Si(100)-2×1 surface saturated with H–Si–Si–OH dimers, all oriented the same way within a row, C atom (in a molecule with no bond to the surface; bonded to H and 2 C; one of 5 alike) of intact adsorbed benzaldehyde, 0.85 nm⁻² coverage | r²SCAN+rVV10 (remark: the surface is metastable, as it has a lower form; at best metastable, as a reacted form is lower) | d_C-H: 1.08 Å | length of the shortest carbon–carbon bond: 1.39 Å | upper end of the C–C bond-length range: 1.40 Å | height z (z = 0 at the top heavy atom of the adsorbate-free surface): 2.5 Å
trimethylsilylated α-cristobalite SiO2(101) (2.4 OSiMe3/nm², 2.4 OH/nm²), C atom (in a molecule with no bond to the surface; bonded to 2 H, C and Si) of intact adsorbed (3-aminopropyl)triethoxysilane, 0.61 nm⁻² coverage | r²SCAN+rVV10 (remark: one of several forms of this termination) | d_C-H: 1.10 Å | d_C-C: 1.53 Å | d_C-Si: 1.86 Å | height z (z = 0 at the top heavy atom of the adsorbate-free surface): 0.0 Å
pristine Cu2O (111) facet, C atom (in C5H8N2; bonded to H, C and N; one of 2 alike) of reacted 1,3-dimethylimidazol-2-ylidene (turned into C5H8N2O (with O from the slab, with no bond to the surface)), 0.81 nm⁻² coverage | r²SCAN+rVV10 (remark: another termination may be more stable; the surface is metastable, as it has a lower form; includes a rearrangement of the slab; other products may be lower) | d_C-H: 1.08 Å | d_C-C: 1.35 Å | d_C-N: 1.38 Å | height z (z = 0 at the top heavy atom of the adsorbate-free surface): 3.1 Å
bare α-Al2O3 (0001) substrate, C atom (bonded to 3 H and C) of intact adsorbed HNEtMe, 0.73 nm⁻² coverage | r²SCAN+rVV10 | d_C-H: 1.09 Å | d_C-C: 1.51 Å | height z (z = 0 at the top heavy atom of the adsorbate-free surface): 2.9 Å